- SiOCH model surface of methylated a-SiO$_{2}$ (2.8 Si-CH$_{3}$/nm², 1.4 OH/nm²), reaction C-H* + RuO4 → C-(RuO4·H)* at a full inhibitor layer of HCOOH (bound by HCOOH + OH* → CHO2* + H2O; 1.4 per nm²), 1.45 nm² periodic slab model: rev-vdW-DF2//r²SCAN+rVV10 (remark: not checked against measurements; one patch of a glass that a learned potential made; the slab may have a lower form) saddle-point energy relative to the isolated reactants 0.88 eV, activation energy E$_{a}$ referenced to the adsorbed state 1.27 eV, change in transition-state energy due to the inhibitor (inhibited − uninhibited, most favorable site on each) 0.05 eV, reaction energy from the separated reactants to the adsorbed products -0.93 eV
- clean Cu(111), reaction HfCpCl3 → HfCl3* + C5H5* (HfCpCl3 = trichloro(cyclopentadienyl)hafnium) at a full inhibitor layer of aniline (bound by aniline → C6H6N* + ½ H2; 5.4 per nm²), less one molecule per cell,, 1.48 nm² periodic slab model: r²SCAN+rVV10 (remark: not checked against measurements; the top may be a constrained point on the way into the layer) saddle-point energy relative to the isolated reactants 1.82 eV, activation energy E$_{a}$ referenced to the adsorbed state 2.38 eV, change in transition-state energy due to the inhibitor (inhibited − uninhibited, most favorable site on each) 1.97 eV
- clean Mo(110), reaction [C4H9S]* + Hf(NMe2)4 → NMe2* + [C4H9S]Hf(NMe2)3 (Hf(NMe2)4 = tetrakis(dimethylamido)hafnium) at a full inhibitor layer of butanethiol (bound by BuSH → C4H9S* + ½ H2; 5.9 per nm²), less one molecule per cell,, 1.54 nm² periodic slab model: optB88-vdW//r²SCAN+rVV10 (remark: not checked against measurements; from a constrained structure, not a true saddle) saddle-point energy relative to the isolated reactants 4.47 eV, activation energy E$_{a}$ referenced to the adsorbed state 5.27 eV
- Cl-terminated Si(001)-(2×1) stepped surface whose SB step edges are rebonded, reaction SiH3(g) + Cl* → SiH3Cl(g) (abstraction by a radical) at a surface Si atom that is rebonded to a step, 4.73 nm² simulation cell: r²SCAN+rVV10 (remark: this method missed its lab check on barriers; a barrierless path may exist) energy of the transition state above the separated reactants -0.57 eV, E$_{a}$,rev (from adsorbed products) 0.29 eV, E$_{a}$,overall incl. desorption (largest energy increase from any state to a later one) 0.37 eV
- Cu$_{2}$O(100) with 5.6×10¹⁴ cm⁻² bridging OH (copper native oxide model), reaction HfCl4 → HfCl3* + Cl* at a full inhibitor layer of (dimethylamino)trimethylsilane (bound by SiMe3(NMe2) + H* → SiC3H9* + C2H7N; 2.8 per nm²), less one molecule per cell,, 1.43 nm² periodic slab model: HSE06-D3(BJ)//r²SCAN+rVV10 (remark: not checked against measurements; from a constrained structure, not a true saddle) saddle-point energy relative to the isolated reactants -1.38 eV, activation energy E$_{a}$ referenced to the adsorbed state 0.33 eV, change in transition-state energy due to the inhibitor (inhibited − uninhibited, most favorable site on each) -0.10 eV
- amorphous Al$_{2}$O$_{3}$ surface with 7.2 F atoms per nm², reaction aniline → NHPh* + H* (by N-H scission), 1.11 nm² periodic slab model: r²SCAN+rVV10 (remark: this method missed its lab check on barriers; one patch of a glass that a learned potential made; the slab has a lower form) saddle-point energy relative to the isolated reactants -0.13 eV
- amorphous Si3N4 with 4.3 NH2 and 4.3 NH per nm², reaction MoO2Br2 → MoO2Br2* (in which the surface's Si-N bond parts) at a full inhibitor layer of acetic acid (bound by AcOH + NH2* → C2H3O2* + NH3; 4.3 per nm²), less one molecule per cell,, 1.16 nm² cell: HSE06-D3(BJ)//r²SCAN+rVV10 (remark: not checked against measurements; its edge-sharing tetrahedra may be unusually reactive; one patch of a glass that a learned potential made; the slab has a lower form) saddle-point energy relative to the isolated reactants -0.40 eV, activation energy E$_{a}$ referenced to the adsorbed state 1.09 eV, change in transition-state energy due to the inhibitor (inhibited − uninhibited, most favorable site on each) 0.03 eV, reaction energy from the separated reactants to the adsorbed products -1.34 eV
- clean W(110), reaction SiH3(NiPr2) → SiH2(NiPr2)* + H* (SiH3(NiPr2) = (diisopropylamino)silane) at a full inhibitor layer of aniline (bound by aniline → C6H6N* + ½ H2; 2.0 per nm²), less one molecule per cell,, 1.48 nm² periodic slab model: rev-vdW-DF2//r²SCAN+rVV10 (remark: not checked against measurements; other bonds change too) saddle-point energy relative to the isolated reactants -3.69 eV, reaction energy from the separated reactants to the adsorbed products -4.01 eV
- OH-terminated amorphous HfO$_{2}$ (6.7 OH nm⁻²), reaction Hf(NEtMe)4 → HfC12H32N4(H)* (in which the surface's O-H bond parts, with what it took from the surface in brackets; Hf(NEtMe)4 = tetrakis(ethylmethylamido)hafnium) at a full inhibitor layer of trimethoxy(propyl)silane (bound by Si(nPr)(OMe)3 + H* → SiC5H13O2* + CH4O; 2.5 per nm²), less one molecule per cell,, 1.19 nm² periodic slab model: ωB97M-V//r²SCAN+rVV10 (remark: not checked against measurements; one patch of a glass that a learned potential made) saddle-point energy relative to the isolated reactants -0.76 eV, change in transition-state energy due to the inhibitor (inhibited − uninhibited, most favorable site on each) 0.89 eV, reaction energy from the separated reactants to the adsorbed products -1.06 eV
- hydrogenated amorphous silicon carbonitride (SiCN:H) with 21% H (modelled as Si46N32C26H28), reaction Si-H + H2O → Si-OH + H2 of one molecule with one Si-H bond, at one 1.48 Å bond picked as typical, with the attacked Si bonded to 1 H, 1 N and 2 C, and the leaving H to 1 Si: r²SCAN on r²SCAN+rVV10 geometries (remark: barely checked against measurements; the glass is a bond-switching model; this glass's gap and easiest reactions may be those of defects; probably about 0.2 eV too low, to judge by coupled cluster on molecules) TS energy (relative to the isolated molecule and bare glass) 1.45 eV, activation barrier ΔE‡ referenced to the molecule's most stable precursor state at the bond 1.75 eV
- pristine (100) surface of TiN, reaction Mo(NtBu)2(NMe2)2 → Mo(NtBu)2(NMe2)* + NMe2* (Mo(NtBu)2(NMe2)2 = bis(tert-butylimido)bis(dimethylamido)molybdenum) at a full inhibitor layer of bis(dimethylamino)dimethylsilane (bound by SiMe2(NMe2)2 → SiC4H12N* + C2H6N*; 1.1 per nm²), less one molecule per cell,, 1.78 nm² periodic slab model: optB88-vdW//r²SCAN+rVV10 (remark: not checked against measurements; an unconfirmed saddle) saddle-point energy relative to the isolated reactants -1.78 eV, activation energy E$_{a}$ referenced to the adsorbed state 1.61 eV, change in transition-state energy due to the inhibitor (inhibited − uninhibited, most favorable site on each) 0.84 eV
- clean Ru(0001), reaction Hf(NEtMe)4 → C12H31HfN4* + H* (by C-H scission; Hf(NEtMe)4 = tetrakis(ethylmethylamido)hafnium) at a full inhibitor layer of acetic acid (bound by AcOH → C2H3O2* + ½ H2; 7.6 per nm²), 1.57 nm² periodic slab model: rev-vdW-DF2//r²SCAN+rVV10 (remark: not checked against measurements; from a constrained structure, not a true saddle; the inhibitors move aside, over an unknown barrier) saddle-point energy relative to the isolated reactants 3.35 eV, activation energy E$_{a}$ referenced to the adsorbed state 3.93 eV, change in transition-state energy due to the inhibitor (inhibited − uninhibited, most favorable site on each) 6.05 eV